| formula | space group | system | functional | result | experiment |
|---|---|---|---|---|---|
| trigonal Ge₂VSbTe₅ | P3m1 | - | PBE+D2 | density of states within about 0.2 eV of the Fermi level 0.443 states/eV per atom; spin polarisation near the Fermi level 89.91 %; largest spin moment on one atom 2.106 μB | - |
| tetragonal Ni₆PtFe | P4/mmm | - | LAK | density of states within about 0.2 eV of the Fermi level 0.864 states/eV per atom; spin polarisation near the Fermi level -68.42 %; largest spin moment on one atom 3.164 μB | - |
| rhombohedral Hg₂PF | R3m | - | RPBE | density of states within about 0.2 eV of the Fermi level 0.209 states/eV per atom; mean Fermi velocity 5.298 10⁵ m/s | - |
| hexagonal PdCo | P6̄m2 | in the CoCu lattice | PW91 | density of states within about 0.2 eV of the Fermi level 0.901 states/eV per atom; mean Fermi velocity 4.018 10⁵ m/s; spin polarisation near the Fermi level -62.99 %; largest spin moment on one atom 1.854 μB | unstrained PdCo (phase not stated): ordered moment 1.97 μB (for Co, neutron diffraction) |